DFT results

At the DFT-HSE06 level, the Ca2SrTe3(10-10) surface [P-3m1, #164] (11.8-Å-thick slab) shows a surface energy of 0.9 J/m^2.

At the HISS+SOC level, the Cd2Cs2OSe2(010) surface [C2/m, #12] (8.7-Å-thick slab) (remark: doubtful: it includes the strain energy of another functional's geometry) shows a surface energy of 0.4 J/m^2.

According to DFT-r2SCAN, the (11-20) surface of Ir2Cu3Al3 [P3m1] (10.4 Å film) has a surface energy of 1.7 J/m^2.

At the r²SCAN+D3(BJ)-ATM level, the (110) surface of monoclinic ZrO2 [P21/c] (3.6 Å film) shows a surface energy of 1.3 J/m^2. When ZrO2 (monoclinic, P21/c) is measured, the mean surface energy is 2.9 J/m² (surface enthalpy, hydrated surface, averaged over facets, calorimetry on nanoparticles).

At the DFT-PBEsol level, the Ag3Au4Sn2(001) surface [C2/m, #12] (17.1-Å-thick slab) shows a surface energy of 1.0 J/m^2.

At the DFT-HSE06 level, the Pd2SnY(10-10) surface [P63/mmc, #194] (3.9-Å-thick slab) (remark: doubtful: it includes the strain energy of another functional's geometry) shows a surface energy of 1.5 J/m^2.

According to DFT-PBEsol, the GaNbO6Sr2(100) surface [I4/m, #87] (11.1-Å-thick slab) has a surface energy of 1.2 J/m^2.

According to PBEsol+SOC, the (010) surface of U2SbAsSe2 [P21/m] (8.0 Å film) (remark: doubtful: differences from other cells or methods may come from unequal k-meshes, smearings or other settings) has a surface energy of 1.0 J/m^2.

At the r²SCAN+D3(BJ)-ATM level, the Mo4NbRu2Ti(11-20) surface [R-3m, #166] (4.4-Å-thick slab) (remark: doubtful: it includes the strain energy of another functional's geometry) shows a surface energy of 2.7 J/m^2.

At the DFT-HSE06 level, the Cl3I2In5(100) surface [C2/m, #12] (6.3-Å-thick slab) shows a surface energy of 0.0 J/m^2.

According to optB88-vdW, the Ag6Mg5Y(001) surface [P2/m, #10] (7.1-Å-thick slab) (remark: doubtful: it includes the strain energy of another functional's geometry) has a surface energy of 0.9 J/m^2.

At the HISS level, the Cu2Ge(100) surface [P4/nmm, #129] (9.2-Å-thick slab) (remark: doubtful: it includes the strain energy of another functional's geometry) shows a surface energy of 1.2 J/m^2.